compound, symmetry, theory, result
AgPdSe4, P2/c, r2SCAN, per-atom electron population of the occupied Ag(4d) states 9.7; normalized first moment of the occupied Ag 4d projected density of states about E_F -3.95 eV; per-atom electron population of the occupied Pd(4d) states 9.0; normalized first moment of the occupied Pd 4d projected density of states about E_F -2.77 eV; per-atom electron population of the occupied Se(4p) states 4.3; normalized first moment of the occupied Se 4p projected density of states about E_F -3.21 eV
orthorhombic intermetallic Ta3Nb2W, No. 74, r2SCAN, real part of the relative permittivity at 633 nm -2.1; imaginary part of the relative permittivity at 633 nm 14
monoclinic intermetallic V2Ni8Pt, No. 12, r2SCAN, formation energy from the elements -0.18 eV/atom
tetragonal Ag1 La1 O1 Se1, No. 129, r2SCAN, average volume per atom 20.1 A^3/atom